Computed values

a-SiC:H with 42 at.% H (modeled as Si40C44H60), reaction Si-H + HBr → Si-Br + H2 of one molecule with one Si-H bond, at one 1.48 Å bond picked as typical, with the attacked Si bonded to 1 H, 1 C and 2 Si, and the leaving H to 1 Si, at the transition state / r2SCAN+rVV10 (remark: the glass is a bond-switching model; the highest of 2 saddles; a higher saddle may lie on the way) / partial-Hessian imaginary frequency (remaining host atoms fixed) 56 cm^-1 / Si···H separation of the attacked centre and the leaving atom 2.78 Å / distance of the molecule's bromine atom from the attacked silicon atom 3.13 Å / distance between the Br of the molecule and the transferred H 3.13 Å / d(H_leaving–H_transferred) 0.75 Å
amorphous mixed oxide of indium, gallium and zinc in the atomic proportions 1:4:1, Zn atom (bonded to 4 O at 1.91 to 2.11 Å), defect-free, quenched sample 8 / HSE06 on r2SCAN geometries (remark: such values missed their lab check; a learned potential made the glass) / ⁶⁷Zn NQCC (C_Q) -24.9 MHz
Ni2Si (dinickel silicide) (space group Pnma, orthorhombic), helium hopping between interstitial positions, in the fastest direction, along [010], under 1 bar of He, as if the solution stayed dilute and no compound formed / PBEsol + harmonic transition-state theory on rescaled r2SCAN geometries and vibrations (remark: not checked against measurements; an unconverged hop may be higher) / log10 permeability in atoms/(m·s) at 100 °C -52.5 / log10 permeability in atoms/(m·s) at 400 °C -21.9 / log10 permeability in atoms/(m·s) at 800 °C -7.6
theta-aluminium oxide (space group C2/m, monoclinic), hafnium–silicon complex (HfAl–SiAl), charge +1, spin 1/2, on the Al site with 4 O at a mean 1.77 Å and the Al site with 6 O at a mean 1.93 Å, about Cs symmetry, nucleus: Al with 6 O at 1.84 to 2.01 Å, 4.38 Å from the atom with the most spin / HSE06 (remark: this charge is never the stable one; the isotropic part lacks core polarization) / isotropic component of the aluminum-27 hyperfine interaction 32.4 MHz / ²⁷Al dipolar hyperfine coupling b (A_∥ = a_iso + 2b) 1.45 MHz
a 3-atom Ni cluster on bare C54-TiSi2(001), lowest form found, including any reaction with the surface / RPBE (remark: the same calculation in r2SCAN+rVV10 missed its lab check; may include a change of the surface itself; it reacts with the surface, and a lower structure may well be missing; the thin slab distorts; the surface is metastable, as it has a lower form) / energy released per atom when isolated adatoms aggregate into the cluster (positive if exothermic) 0.17 eV / energy per atom relative to the bulk metal -0.74 eV / per-atom atomization energy of the supported cluster, to free atoms and the bare surface 4.88 eV
elementary step CH3OH* → CH3* + OH* over Ru(0001) at a (Cp) precoverage of 1.3 per nm², 1.59 nm² cell / optB88-vdW//rev-vdW-DF2 (remark: not checked against measurements) / reaction energy E_rxn, non-interacting separate adsorbates -0.83 eV
acid hydrolysis of the Si–O bond in the SiO2 cluster model SiF3-OSiH3 by aqueous H3O⁺, no further explicit waters, etchant at 1 mol/L, associative path / DLPNO-CCSD(T)/CBS//B3LYP-D4 plus ωB97M-V/SMD solvation (remark: this method missed its lab check; with so few waters the separated reactants lie too high, so the etchant seems too reactive) / G_rel of the Si–O bond-forming, H-transfer transition state TS1 (25 °C, zero at separated reactants) 115.1 kJ mol⁻¹ / free energy of the adduct intermediate relative to the isolated reactants at 25 °C 73.2 kJ mol⁻¹ / Gibbs free energy of TS2 (Si–O bond cleavage with H transfer) relative to the separated reactants at 25 °C 113.9 kJ mol⁻¹ / ΔG(separated reactants → product complex) at 25 °C 54.9 kJ mol⁻¹
GaAlSb2 (space group P-4m2, tetragonal), chlorine interstitial (Cl_i), an ordered alloy, with the pure elements as reservoirs / r2SCAN+rVV10 with HSE06 band edges (remark: a lower state may be missing; not checked against measurements) / defect formation energy with E_F halfway between the VBM and CBM 0.38 eV / thermodynamically stable charge state at E_F = E_VBM + E_g/2 -1 e
wurtzite aluminium nitride (space group P63mc, hexagonal), beryllium–scandium complex (BeAl–ScAl), charge 0, spin 1/2, about C1 symmetry, nucleus: Sc with 4 N at 2.04 to 2.08 Å, part of the defect, 3.78 Å from the atom with the most spin / DD-PBE0 on HSE06 geometries / local spin population from Voronoi analysis -0.001 electrons
the gas-phase ligand exchange SiH2I2 + Al(N(CH3)2)3 → SiH2IN(CH3)2 + Al(N(CH3)2)2I / transition-state theory with Eckart tunneling on r2SCAN-D4//ωB97X-D3(BJ) (remark: not checked against measurements; overstated, as the saddle lies below the reactants) / log₁₀ of the second-order rate constant (cm³ molecule⁻¹ s⁻¹) in the infinite-pressure limit at 100 °C -16.2 / log₁₀ of the second-order rate constant (cm³ molecule⁻¹ s⁻¹) in the infinite-pressure limit at 200 °C -16.1 / log₁₀ of the second-order rate constant (cm³ molecule⁻¹ s⁻¹) in the infinite-pressure limit at 300 °C -16.0 / log₁₀ of the second-order rate constant (cm³ molecule⁻¹ s⁻¹) in the infinite-pressure limit at 400 °C -16.0
Os2Al3 (space group I4/mmm, tetragonal), unsupported (101) film with a thickness of 1.88 nm, made, 31 atomic layers, both faces Al-terminated and cut 0.59 Å above the next Al layer, 300 K, current along [1-1-1] / PBEsol on rescaled r2SCAN geometries (remark: not checked against measurements; functionals differ widely on its moments) / ballistic electrical conductance per unit width with a rigid -0.2 eV shift of the Fermi level 6.22 G₀/nm / ballistic electrical conductance per unit width with a rigid -0.1 eV shift of the Fermi level 6.36 G₀/nm / ballistic electrical conductance per unit width with a rigid +0.1 eV shift of the Fermi level 4.93 G₀/nm / ballistic electrical conductance per unit width with a rigid +0.2 eV shift of the Fermi level 4.46 G₀/nm
an extra Ir atom in porous organosilicate glass (SiCOH) with two methyl groups to three Si, charge +2, mean over cells' lowest sites / r²SCAN (remark: this method missed its lab check; the glass is a bond-switching model) / distance from Ir to its nearest neighbor 1.78 Å
the reaction Cu(P(CH3)3)Cp(g) + 15/2 N2O(g) → Cu(s) + P(CH3)3(g) + 5 CO(g) + 15/2 N2(g) + 5/2 H2O(g) / ωB97M(2) with measured sublimation enthalpies (remark: the same calculation in ωB97M-V missed its lab check) / ΔH_298K for the reaction -19.42 eV
O absorbed interstitially just under the (100) surface of Rh, 1.7 O atoms/nm², most stable site 2.15 to 4.3 Å deep / r2SCAN+rVV10 on rescaled rev-vdW-DF2 geometries (remark: the same calculation in rev-vdW-DF2 missed its lab check on pure metals) / O incorporation energy referenced to gaseous H2O minus H2 (negative means exothermic) 3.46 eV / ΔE relative to on-surface O 3.32 eV
amorphous mixed oxide of indium, gallium and zinc in the atomic proportions 3:2:1, In atom (bonded to 5 O; 2.48 Å from the defect) at an O vacancy (charge 0; the missing O was bonded to 1 In, 1 Ga and 1 Zn; nearest metals Zn at 1.5 Å, Ga at 1.7 Å, In at 2.5 Å, In at 3.1 Å and Ga at 3.4 Å) / HSE06 on r2SCAN geometries (remark: such values missed their lab check, which had only other elements; a learned potential made the glass) / quadrupole coupling constant C_Q of ¹¹⁵In 212 MHz
B/P co-doped amorphous silica (3 B and 2 P per 14 Si, Si28B6P4O75 supercell), reaction Si-O + CH3OH → Si-OCH3 + H-O of one molecule with one Si-O bond, at one 1.63 Å bond picked for a low transition state, with the attacked Si bonded to 4 O, and the leaving O to 1 P and 1 Si at an angle of 151° to the bond / r2SCAN+rVV10 (remark: not checked against measurements; the glass is a bond-switching model) / ΔE(free molecule + empty glass → pre-reaction complex) -0.66 eV
unmodified ZrO2(-111) in the monoclinic phase, ordered monolayer of the carboxylic acid C13H10O2 (R-COOH → RCOO* + H*, R = biphenyl-4-yl, H* on a surface anion), 4.51 molecules per nm², 2 per cell / optB88-vdW on rev-vdW-DF2 geometries (remark: this kind of calculation missed its lab check; such changes were mostly too negative) / ΔWF upon coating (vacuum-level offset, band bending not included) -1.98 eV
AlF2I adsorbed on Al-terminated D023-ZrAl3(110) / detailed balance with unit sticking on RPBE//rev-vdW-DF2 (remark: the same calculation in rev-vdW-DF2 missed its lab check on binding energies) / lg(k_des/s⁻¹) at T = 200 °C 0.1 / lg(k_des/s⁻¹) at T = 300 °C 3.1 / lg(k_des/s⁻¹) at T = 400 °C 5.2
sublimation 1/2 Ti2(C5Me5)2F6(s) → TiC10F3H15(g), molecular crystal, space group P21/c, 6 formula units per primitive cell / PBE0-D4//rev-vdW-DF2 (remark: the same calculation in rev-vdW-DF2 missed its lab check on differences between like compounds) / electronic sublimation energy (no vibrational corrections) 88.4 kJ mol⁻¹ / estimated sublimation enthalpy ΔH_sub at 298 K (static ΔE_sub − 2RT) 83.4 kJ mol⁻¹
diamond-cubic Ge (space group Fd-3m), Al on Ge's site next to interstitial Li, at the measured lattice, charge 0, C3v symmetry, local vibrational mode: the highest of 4, shared by the defect's Al and Li / RPBE / harmonic frequency calculated in the 64-atom host supercell with one k-point 452 cm^-1
bare Pt(111) substrate, ordered monolayer of the sulfonic acid C10H5F17O3S (R-SO3H → RSO3* + ½ H2, R = 1H,1H,2H,2H-perfluorodecyl), 3.75 molecules per nm², 1 per cell / rev-vdW-DF2 (remark: not checked against measurements; includes a rearrangement of the surface) / monolayer formation energy per molecule from the uncoated substrate and the vapor (negative values favorable) -1.06 eV / energy change per unit area on reaction of the gas with the uncoated surface (negative if energy is released) -4.0 eV/nm²
anatase-type TiO2 containing 1 interstitial Li and 1 Ti-site La for every 16 formula units, lowest arrangement found, stress-free, space group P1, the ideal anatase cell's axes a ≤ b / GGA-PBEsol (remark: the same calculation in PBEsol on the r2SCAN+rVV10 structure missed its lab check) / ε_∞,aa 6.31 / electronic dielectric constant ε_∞ along b 6.26 / optical dielectric constant along the c axis 5.80
Al at the coincidence interface of Cu(111) with two sheets of 2H-MoS2, substituting on the most compressed Cu site, one solute atom per 1.04 nm², matched at 19:12 surface cells, rotated by 6.6°, MoS2 strained by -0.2% and -0.2% / r2SCAN+rVV10 (remark: not checked against measurements; an idealized interface, with no sites tried inside the MoS2) / energy change on moving the solute from a substitutional site in bulk Cu to the segregation site 0.14 eV
4H-SiC (space group P63mc), As on Si's site next to Si on C's site, 4H polytype, charge 0, spin 1/2, on the hexagonal site of C and the quasi-cubic site of Si, about Cs symmetry, nucleus: Si with 4 C at 1.86 to 1.89 Å, 2.81 Å from the atom with the most spin, mean of 2 alike / HSE06 (remark: this charge is never the stable one; the isotropic part lacks core polarization) / smallest-magnitude principal value of the ²⁹Si hyperfine tensor -14.7 MHz / ²⁹Si principal hyperfine coupling constant (intermediate in magnitude) -15.1 MHz / ²⁹Si principal hyperfine coupling constant of largest magnitude -16.9 MHz
monoclinic hafnium dioxide (space group P21/c, monoclinic), substitutional bromine on the oxygen site (BrO), charge +2, spin 1/2, on the O site with 3 Hf at a mean 2.08 Å, about C1 symmetry, nucleus: O with 3 Hf at 2.08 to 2.14 Å, 5.29 Å from the atom with the most spin / HSE06 (remark: this charge is never the stable one) / oxygen-17 hyperfine interaction tensor eigenvalue closest to zero -1.46 MHz / ¹⁷O A-tensor eigenvalue of intermediate magnitude -1.50 MHz / ¹⁷O A-tensor eigenvalue of largest magnitude -13.0 MHz / core spin-polarisation contribution to A_iso(¹⁷O) 3.14 MHz
beta-trisilicon tetranitride, boron–carbon complex (BSi–CN), on the N site with 3 Si neighbours at a mean 1.74 Å, net spin 1 μB at charge -1 and 0 μB at charge -2, in a metastable form at charge -1 / HSE06 (remark: the pair isn't bound at some charges) / mass-weighted atomic displacement between the relaxed -1 and -2 charge states 0.99 amu^½ Å / max. atomic displacement, -1/-2 0.08 Å
bare α-quartz SiO2(0001), closed by siloxane bridges, reaction WF6 → WF5* + F* (dissociative adsorption), 1.44 nm² cell / HSE06-D3(BJ)//r2SCAN+rVV10 (remark: not checked against measurements) / binding energy of the reactant to the surface (negative if bound) -0.33 eV / reaction energy referenced to the separated reactants, for the most favorable site found 1.27 eV
the reaction Ni(CH2CHCH2)2* → Ni(CH2CHCH2)(CH2CHCH)* + H* on Si-terminated NiSi2(111) precovered with 7.8 Cl per nm², 1.15 nm² cell / rev-vdW-DF2 (remark: this method missed its lab check on clean surfaces' barriers; the surface itself rearranges; the layer rearranges into a higher form than its reference, and a lower one may exist; it binds differently on the clean surface) / change in apparent activation energy relative to the clean surface, both measured from the gas phase 3.11 eV
additional H atom in a-Ru80P20, in one cell, at the highest saddle of the easiest endless path, with nearby atoms Ru 1.69, Ru 1.71, Ru 1.75 Å away, without zero-point energy / RPBE on rescaled r2SCAN geometries (remark: the same calculation in r2SCAN missed its lab check on diffusion barriers; for H in metallic glasses such barriers are mostly above the measured ones; a learned potential made the glass) / activation energy for permeation per atom relative to H2 gas 0.77 eV / diffusion activation energy E_D 0.57 eV
NiAl (nickel monoaluminide) (space group Pm-3m, cubic), unsupported (110) film with a thickness of 5.06 nm, made, 25 atomic layers / RPBE on rescaled r2SCAN geometries (remark: this method missed its lab check on elements' work functions) / work function Φ 4.65 eV
amorphous mixed oxide of indium, gallium and zinc in the atomic proportions 1:1:4, Zn atom (neighbours O at 1.87, 1.92 and 2.00 Å; nearest metal Ga at 2.64 Å; 4.89 Å from the defect) at an O vacancy holding one H (charge 0; as H on metal; the missing O was bonded to 2 Ga and 2 Zn; nearest metals Ga at 1.8 Å, Zn at 1.8 Å, Zn at 2.5 Å, Ga at 2.6 Å and Zn at 3.3 Å) / HSE06 on r2SCAN geometries (remark: a learned potential made the glass; it may ionize in a larger cell; this form is never the stable one in HSE06) / s-like net spin within the atom's PAW radius 0.027 electrons / atomic p spin population (PAW sphere) 0.041 electrons / d spin density integrated over the atom's PAW sphere 0.020 electrons
solid Fe(hfac)2, molecular crystal, space group C2/c, 4 formula units per primitive cell, an ordered model of a disordered crystal / PBE0-D4//rev-vdW-DF2 (remark: the same calculation in rev-vdW-DF2 missed its lab check on differences between like compounds) / electronic sublimation energy (no vibrational corrections) 102.4 kJ mol⁻¹ / estimated sublimation enthalpy ΔH_sub at 298 K (static ΔE_sub − 2RT) 97.5 kJ mol⁻¹ / ΔE_disp (D4 part of the static sublimation energy) 112.8 kJ mol⁻¹